Computed values

- GePbO$_2$ (P4mm): vdW-DF-cx theoretical minimum direct band gap 1.552 eV
- PbCdTe$_2$ (R-3m): rSCAN (remark: doubtful: the gap is so narrow that the bands may be crossed or inverted) theoretical minimum direct band gap 1.259 eV
- ScTaPd$_2$Pb$_2$ (R3m): BLYP theoretical minimum direct band gap 0.895 eV
- Zn2SSe (P3m1), -1% uniaxial strain along [11-20]: HSE06@PBE theoretical minimum direct band gap 2.357 eV